Simulation summary

[DFT-r2SCAN] SrMg₂Cu₉ (P6₃/mmc): calculated band gap = 0.0 eV
[r2SCAN+U] NiCr₇O₁₂ (R3c): calculated band gap = 0.0 eV
[DFT-r2SCAN] Ag₆AuF₁₂ (P1̄): calculated band gap = 0.1 eV
[DFT-HSE06] CsRb2NpO5 (Immm): calculated band gap = 3.1 eV